Simulation summary

We ran HSE06 on the F-N pair (F_O–N_O) in rutile germanium dioxide (remark: F_O–N_O(+6) may not be converged; the host may rearrange around F_O–N_O(+6); N_O(+5) can rearrange into a lower defect; N_O(+5) may not be converged; the host may rearrange around N_O(+5)) and found that its binding energy E_b ((F_O–N_O)^{+6} from F_O^{+1} + N_O^{+5}, positive = bound) is -1.08 eV.
When diffusion of the In_Ti-Va_Ti complex in C54 titanium disilicide (No. 70) is calculated with r2SCAN, the migration energy along [1 0 1] is 4.07 eV and the upper bound to the energy barrier for migration in three dimensions is 4.20 eV.
We ran r2SCAN on the (110) facet of marcasite-type iron diphosphide (No. 58) (top layer P, then P and 2 Fe) and found that its workfunction is 4.8 eV.
When Ti diffusion via vacancies in monoclinic Ti8Co2Bi (No. 12) (path: the easiest) is calculated with r²SCAN on a learned potential's paths, the diffusion energy barrier is 0.26 eV.